First-principles data

Ar at the Σ13 (510)[001] symmetric tilt grain boundary in bcc Mo (A = 0.76 nm² per solute) was studied in r²SCAN (remark: this method missed its lab check), where its segregation energy at the most stable site, relative to a substitutional site in bulk Mo (negative = favorable segregation) equals -2.50 eV.